[r²SCAN] tetragonal TaCu5 (No. 123) (remark: doubtful: two programs disagree under PBEsol): optical constant n at 193 nm = 1.539
[PBEsol] orthorhombic CoPtPd2 (No. 47): ρ = 13.99 g/cc, nearest-neighbor distance averaged over all atoms = 2.637 angstrom, lattice parameter along the a axis = 2.693 angstrom, b = 3.804 angstrom, cell length c = 5.408 angstrom, minimum nearest-neighbour distance for Pt = 2.693 angstrom
[optB86b-vdW] trigonal W2PtCo2Si4 (No. 156): N(E) within ~0.2 eV of EF = 0.523 states/eV per atom
[BLYP] cubic Sc3As4 (No. 220): N(E) within ~0.4 eV of EF = 0.635 states/eV per atom
[WC] orthorhombic TaPt2Pd (No. 59): N(E) within ~0.2 eV of EF = 0.430 states/eV per atom
[PET-OMAD-S (machine-learned potential)] tetragonal BeCu2TiSe4 (No. 121): lowest Γ-point phonon frequency excluding acoustic modes (imaginary reported as negative) = 62.05 cm-1
[r²SCAN] rhombohedral NaAl2TaO6 (No. 148): calculated energy gap = 4.94 eV
[PBEsol] ordered GaTe0.25Se0.25S0.5, freestanding sheet, uniaxially strained by -0.75% along a shortest lattice vector: direction-averaged hole mass mh (harmonic mean) = 0.209 m0, strain energy Es = 0.456 meV/atom, uniaxial stress (tension positive) = -0.561 N/m
[r²SCAN] rhombohedral Ag6SbPTe6 (No. 160): direction-averaged hole mass mh (harmonic mean) = 0.316 m0
[PET-OMat-S (machine-learned potential)] monoclinic Y5O7 (No. 12): cell volume per atom = 13.8 Å³ per atom
[PBEsol] monoclinic WCo4Ir4 (No. 8): cell volume per atom = 12.5 Å³ per atom
[HSE06] orthorhombic Hf2ZrVN4 (No. 47): cell volume per atom = 11.2 Å³ per atom